When N-site H in β-N$_4$Si$_3$ (N site at Wyckoff 2c (C$_3$ axis), q = 0, H relaxed off-site, orientational average) is calculated with PBEsol (partly with r2SCAN force constants) + T-matrix and Boltzmann transport (remark: the same calculation in r2SCAN missed its lab check; rough, as it's largely extrapolated to long waves; this method makes the pure crystal's conductivity far too high; rough, as an atom is too loosely held to be harmonic), the 300 K lattice thermal conductivity at a defect density of 1E21 cm-3 is 19.9 W/(m K). When an O atom (bonded to 2 In and 1 Ga; to 4 In without the defect; 3.06 Å from the defect) at interstitial H (charge +1; as a hydroxyl; nearest metals In at 2.5 Å, In at 2.8 Å, In at 2.9 Å, In at 3.1 Å and In at 3.1 Å) in amorphous In-Ga-Zn-O (In:Ga:Zn = 3:1:1) is calculated with HSE06 on r2SCAN geometries (remark: such values missed their lab check; a learned potential made the glass), the ¹⁷O C_Q is -4.00 MHz. When the band of the scissor of NH2 bonded to Al and Hf (mixed with the scissor of NH2 bonded to Al; one mode per cell) at the reacting site after the step N-H* + HfCl4 → N-HfCl3* + HCl on AlN(10-10), with one NH2 on each top Al and one H on each top N (0.9 nm² cell) is calculated with r2SCAN+rVV10 (remark: not checked against measurements; noisy force constants; the product may have lower forms), the per-cell infrared absorption intensity for light polarized normal to the surface is 6.6 km/mol. When an In atom (bonded to 6 O; 2.59 Å from the defect) at an O vacancy holding two H (charge +2; as one H on metal and a hydroxyl; the missing O was bonded to 1 In, 1 Ga and 1 Zn; nearest metals Zn at 1.7 Å, Ga at 2.0 Å, In at 2.8 Å, Zn at 3.3 Å and Zn at 3.3 Å) in amorphous In-Ga-Zn-O (In:Ga:Zn = 5:1:6) is calculated with r2SCAN (remark: not checked against measurements; a learned potential made the glass; without the cell's charged background, about 0.2 eV higher per unit of positive charge; with the core hole its sign may differ), the initial-state In 1s binding energy relative to the average for indium in the defect-free film is -0.29 eV and the initial-state chemical shift of the In 1s XPS binding energy from the same atom's defect-free value is 0.30 eV. We ran RPBE//rev-vdW-DF2 on the formation of Co(NO)* and CO* from Co(CO)(NO)* on the Co/Si-terminated (100) facet of CoSi already carrying 15.4 Si adatoms per nm² (simulation cell of 1.17 nm² in the surface plane) (remark: the clean surface was searched harder than the layer) and found that its change in apparent activation energy relative to the clean surface, both measured from the gas phase is 0.88 eV. When an O atom (bonded to 1 In and 2 Ga; 2.62 Å from the defect) at interstitial H (charge -1; as H on metal; nearest metals In at 1.8 Å, In at 2.0 Å, Ga at 3.3 Å, Ga at 3.4 Å and Ga at 3.5 Å) in amorphous InGaO_x (In/Ga = 3/1) is calculated with HSE06 on r2SCAN geometries (remark: such values missed their lab check; a learned potential made the glass; usually not the lowest form at this charge; includes a lasting rearrangement of the glass), the ¹⁷O C_Q is 4.66 MHz. When the reaction Ru(dmpd)2(g) + 14 O2(g) → Ru(s) + 14 CO2(g) + 11 H2(g) (dmpd: 2,4-dimethylpentadienyl) is calculated with CCSD(T) with measured sublimation enthalpies, the ΔH_298K for the reaction is -58.76 eV. We ran RPBE on r2SCAN geometries on Ta migration by the vacancy mechanism in TaN (P-62m) (self-diffusion) (remark: not checked against measurements; activation energies built on it missed their lab check) and found that its in-plane migration barrier, (001) plane is 3.31 eV and its upper limit on the migration energy for diffusion in all three dimensions is 3.67 eV. When gaseous MoOBr (name: bromooxomolybdenum) is calculated with binary-encounter-Bethe (BEB) theory on Hartree-Fock orbitals with an ωB97M-V threshold (remark: not checked against measurements; Hartree-Fock's electronic state may differ from DFT's), the total EI cross section (10 eV) is 0.164 Å², the total EI cross section (12 eV) is 0.526 Å², the total EI cross section (15 eV) is 1.86 Å², the total EI cross section (20 eV) is 4.14 Å², the total EI cross section (30 eV) is 6.99 Å² and the total EI cross section (50 eV) is 9.12 Å². We ran HSE06 on an O vacancy in amorphous In-Ga-Zn oxide (In:Ga:Zn = 10:1:1) (remark: a learned potential made the glass; probably too shallow; leaves out levels buried in the valence band; some of its traps are shallow in r2SCAN, and may ionise in a larger cell) and found that its standard deviation over sites of the occupied Kohn-Sham defect level, charge 0 is 0.44 eV. When rutile TiO2 with 2 Bi for Ti and 1 O vacancy in 16 formula units (lowest arrangement found, stress-free, space group Cm, the ideal rutile cell's axes a ≤ b, single domain at 0 K and fixed strain) is calculated with LDA (remark: the same calculation in r2SCAN+rVV10 missed its lab check; the rutile cell can't hold a distortion that may lower it; the cell is polar, so this may be a frozen ferroelectric's response; undoped rutile TiO2 comes out much too soft), the orientationally averaged static dielectric constant is 190, the static dielectric constant along a is 145, the static κ along the b axis is 145 and the static k value in the c direction is 280. When ZnO (P63mc) with Ti on 6.25% of the Zn sites (2.6×10²¹ cm⁻³) (periodic array of neutral dopants, at the undoped r2SCAN lattice, no spin-orbit coupling) is calculated with HSE06 on r2SCAN geometries (remark: not checked against measurements), the Fermi level position with respect to the conduction band edge (E$_F$ − E$_c$) is 1.768 eV.